Crystal & System & Method & Remark & Formation energy at the most stable site (charge -1, as a hydroxyl beside two trapped electrons) [eV] \\
\hline
H interstitial in amorphous In-Si-Zn-O (In:Si:Zn = 3:1:2) & 145-atom supercell, sample 2, EF at the CBM, referenced to ½H2 & DD-PBE0 & a learned potential made the glass; not checked against measurements; includes a lasting rearrangement of the glass & -0.38 \\
hydrogen interstitial defect in a-Sn-Zn-O, Sn/Zn = 1/1 & 155-atom supercell, sample 2, EF at the CBM, referenced to ½H2 & r2SCAN meta-GGA & a learned potential made the glass; not checked against measurements; includes a lasting rearrangement of the glass & 0.11 \\